First-principles data

A neutral In vacancy in InGa3AlP5 (P1) (40-atom cell, from the pure elements) was studied in r2SCAN+SOC (remark: doubtful: it includes the strain energy of another functional's geometry), where its formation enthalpy equals 4.38 eV.
The neutral Rh self-interstitial (Rh(i)) in monoclinic Mg2RhAl4Ge2 (C2/m) (relative to the pure elements, supercell of 36 atoms) was studied in DFT (LDA) (remark: doubtful: it includes the strain energy of another functional's geometry), where its formation enthalpy equals -1.55 eV.
Within PET-MAD-S 1.6 (machine-learned potential), a neutral P vacancy in Cu7P (Fm-3m) (32-atom cell, Cu-rich) is found to have a formation enthalpy of 1.15 eV.
The neutral N vacancy (V(N)) (site 5 of 7) in monoclinic ScGa3Al3N7 (Cm) (relative to the pure elements, supercell of 42 atoms) was studied in hybrid DFT (HSE06) (remark: doubtful: it includes the strain energy of another functional's geometry), where its formation enthalpy equals 4.11 eV.
Within SCAN+rVV10, the neutral Se self-interstitial (Se(i)) in rhombohedral MgCd2Zn2Se5 (R3m) (relative to the pure elements, supercell of 40 atoms) (remark: doubtful: it includes the strain energy of another functional's geometry) is found to have a formation enthalpy of 1.41 eV.
The neutral As vacancy (V(As)) in monoclinic La6Sb3As2Te (C2/m) (relative to the pure elements, supercell of 36 atoms) was studied in r2SCAN+SOC (remark: doubtful: it includes the strain energy of another functional's geometry), where its formation enthalpy equals 4.30 eV.
A neutral Sc-on-Zr antisite in MgScZr (P4/nmm) (24-atom cell, from the pure elements) was studied in SevenNet-0 (machine-learned potential), where its formation enthalpy equals 0.02 eV.
Within optPBE-vdW, a neutral Ni-on-Al antisite (Ni(Al)) (next to 6 Ni) in trigonal Zr2PdNi3Al2 (P3m1) (relative to the pure elements, supercell of 32 atoms) is found to have a formation enthalpy of 1.27 eV.
Within OFR2, the neutral Zr vacancy (V(Zr)) (site 4 of 4) in monoclinic Zr7C2N5 (C2/m) (relative to the pure elements, supercell of 42 atoms) (remark: doubtful: it includes the strain energy of another functional's geometry) is found to have a formation enthalpy of 7.71 eV.
The neutral Au vacancy (V(Au)) in monoclinic NaAuSe2 (P2_1/c) (relative to the pure elements, supercell of 32 atoms) was studied in DFT (r2SCAN), where its formation enthalpy equals 2.02 eV.
The neutral Sn vacancy (V(Sn)) in rhombohedral Cd5Sn3Se8 (R-3m) (relative to the pure elements, supercell of 32 atoms) was studied in MACE-MPA-0 (machine-learned potential), where its formation enthalpy equals 0.91 eV.
Within MACE-MPA-0 (machine-learned potential), neutral H at an interstitial site (H(i)) in rutile-type ZrO2 (in the oxygen-rich limit, using a cell of 24 atoms) is found to have a formation enthalpy of 0.02 eV.
Neutral B at an interstitial site (B(i)) in trigonal NaBa2Ta3O9 (P-3m1) (relative to the pure elements, supercell of 30 atoms) was studied in r2SCAN+rVV10 (remark: doubtful: it includes the strain energy of another functional's geometry), where its formation enthalpy equals 3.86 eV.
Within DFT (r2SCAN), neutral C at an interstitial site (C(i)) in tetragonal Sr3Ca4Zn (P4/mmm) (relative to the pure elements, supercell of 32 atoms) is found to have a formation enthalpy of 0.43 eV.
Within DFT (LDA), neutral Cu at an interstitial site (Cu(i)) in monoclinic ordered GaTe0.375Se0.625 (Cm) (relative to the pure elements, supercell of 32 atoms) (remark: doubtful: it includes the strain energy of another functional's geometry) is found to have a formation enthalpy of 1.50 eV.
A neutral H interstitial in RbCrCl3 (C2/c) (40-atom cell, from the pure elements) was studied in r2SCAN+rVV10 (remark: not the ground state; doubtful: it includes the strain energy of another functional's geometry), where its formation enthalpy equals 0.78 eV.
Within r2SCAN+rVV10, a neutral Ge vacancy (site 2 of 5) in SnGe7 (C2/m) (32-atom cell, Ge-rich) (remark: doubtful: it includes the strain energy of another functional's geometry) is found to have a formation enthalpy of 2.14 eV.
Within DFT (r2SCAN), a neutral Mo-on-Zr antisite (Mo(Zr)) in cubic Zr2MoRh (Fm-3m) (relative to the pure elements, supercell of 32 atoms) is found to have a formation enthalpy of 0.65 eV.
Within hybrid DFT (HSE06), a neutral Sn vacancy in Cu2SnS2Se (Cm) (36-atom cell, from the pure elements) (remark: doubtful: it includes the strain energy of another functional's geometry) is found to have a formation enthalpy of 3.83 eV.
Within DFT (PBEsol), a neutral Mg vacancy in Mg2Au9Zn (P4/mmm) (24-atom cell, from the pure elements) is found to have a formation enthalpy of 1.93 eV.
Within hybrid DFT (HSE06), a neutral Al-on-As antisite in Al4PAs2Sb (Amm2) (32-atom cell, from the pure elements) (remark: doubtful: it includes the strain energy of another functional's geometry) is found to have a formation enthalpy of 3.51 eV.
The neutral Ti vacancy (V(Ti)) in tetragonal TiIn3 (I4/mmm) (in the titanium-rich limit, using a cell of 36 atoms) was studied in SevenNet-l3i5 (machine-learned potential), where its formation enthalpy equals 0.57 eV.
The neutral Cl vacancy (V(Cl)) in triclinic MnCl2Br2 (P-1) (relative to the pure elements, supercell of 30 atoms) was studied in hybrid DFT (HSE06) (remark: doubtful: it includes the strain energy of another functional's geometry), where its formation enthalpy equals 0.27 eV.
The neutral Na vacancy (V(Na)) (16-fold site) in hexagonal Na2AuSn3 (P6_3/mmc) (relative to the pure elements, supercell of 24 atoms) was studied in mBEEF (remark: doubtful: it includes the strain energy of another functional's geometry), where its formation enthalpy equals 1.16 eV.
A neutral Ge vacancy in Cu2GeSTe2 (Cm) (30-atom cell, from the pure elements) was studied in DFT (LDA) (remark: doubtful: it includes the strain energy of another functional's geometry), where its formation enthalpy equals 1.18 eV.
Within PET-MAD-S 1.6 (machine-learned potential), a neutral Te vacancy (site 1 of 3) in Zn4STe3 (P1) (32-atom cell, from the pure elements) is found to have a formation enthalpy of 3.27 eV.
Within r2SCAN+D3(BJ), a neutral Ga vacancy (next to 1 In and 3 Se) in InGa2TeSe2 (P3m1) (48-atom cell, from the pure elements) is found to have a formation enthalpy of 2.38 eV.
Within PBEsol+D3, the neutral Sb vacancy (V(Sb)) (next to 1 Al, 2 Ga and 1 In) in monoclinic InGa4AlSb6 (P2) (relative to the pure elements, supercell of 24 atoms) (remark: doubtful: it includes the strain energy of another functional's geometry) is found to have a formation enthalpy of 2.54 eV.
Within DFT (r2SCAN), the neutral Mg self-interstitial (Mg(i)) in cubic MgMnCr4Se8 (F-43m) (relative to the pure elements, supercell of 28 atoms) is found to have a formation enthalpy of 0.23 eV.
Within TM, the neutral Zn vacancy (V(Zn)) in cubic ZrZn3 (Pm-3m) (in the zirconium-rich limit, using a cell of 32 atoms) (remark: doubtful: it includes the strain energy of another functional's geometry) is found to have a formation enthalpy of 1.54 eV.
Within BEEF-vdW, a neutral Ru-on-Cu antisite (Ru(Cu)) (site 1 of 8) in trigonal RuCu8Al3 (P3m1) (relative to the pure elements, supercell of 36 atoms) (remark: doubtful: it includes the strain energy of another functional's geometry) is found to have a formation enthalpy of 0.26 eV.
The neutral Ac vacancy (V(Ac)) in tetragonal MgAc2O4 (I4/mmm) (relative to the pure elements, supercell of 35 atoms) was studied in MS2 (remark: doubtful: it includes the strain energy of another functional's geometry), where its formation enthalpy equals 11.13 eV.